Calculated properties

| formula | system | method | remark | arsenic-75 quadrupolar coupling constant CQ [MHz] | N↑ − N↓ in the atom's Voronoi cell [electrons] |
|---|---|---|---|---|---|
| cubic GaAs | beryllium-on-gallium substitution paired with an arsenic-site vacancy, charge -1, spin 1/2, about Cs symmetry, nucleus: As with 4 Ga at 2.44 to 2.52 Å, 5.95 Å from the atom with the most spin, mean of 2 alike | r2SCAN on HSE06 geometries | this charge is never the stable one | 26.0 | 0.027 |